DFT results

YAuSe2 (Ima2) | r2SCAN | electron effective mass m_n* (density of states): 0.91 m_0 | effective conduction band density of states (300 K): 2.2e+19 cm⁻³ | E_CB2 − E_CB1: 0.15 eV | hole effective mass: 0.42 m_0 | hole density-of-states effective mass: 1.0 m_0 | effective density of states at the valence band edge at room temperature: 2.6e+19 cm⁻³
Mg2CdO6S (P-1, no. 2) | r2SCAN | electron effective mass m_n* (density of states): 0.48 m_0 | effective conduction band density of states (300 K): 8.3e+18 cm⁻³ | E_CB2 − E_CB1: 2.54 eV | hole effective mass: 9.7 m_0 | hole density-of-states effective mass: 12 m_0 | effective density of states at the valence band edge at room temperature: 1e+21 cm⁻³
CuGdPbSe3 (Cmcm, no. 63) | r2SCAN+rVV10 | electron effective mass m_n* (density of states): 3.9 m_0 | effective conduction band density of states (300 K): 2e+20 cm⁻³ | gap to the next-higher conduction band in the same spin channel: 0.04 eV | hole effective mass: 1.4 m_0 | hole density-of-states effective mass: 3.0 m_0 | effective density of states at the valence band edge at room temperature: 1.3e+20 cm⁻³
Mg2InVO6 (R3) | r2SCAN | electron effective mass m_n* (density of states): 5.8 m_0 | effective conduction band density of states (300 K): 3.5e+20 cm⁻³ | E_CB2 − E_CB1: 0.23 eV | hole effective mass: 2.2 m_0 | hole density-of-states effective mass: 3.8 m_0 | effective density of states at the valence band edge at room temperature: 1.9e+20 cm⁻³